| compound | symmetry | case | functional | work function [eV] |
|---|---|---|---|---|
| scandium titanium nitride (ScTi5N4) | #2 | (2-21)-oriented surface | r2SCAN meta-GGA | 3.2 |
| (0001)-oriented Hf2CsTe3Se surface | #166 | - | r2SCAN+rVV10 | 1.2 |
| yttrium hafnium nitride (Y3HfN4) | #166 | (01-18)-oriented surface | r2SCAN meta-GGA | 1.8 |
| Ti2W2AlC3 | P63/mmc | (10-10) surface | r2SCAN meta-GGA | 4.1 |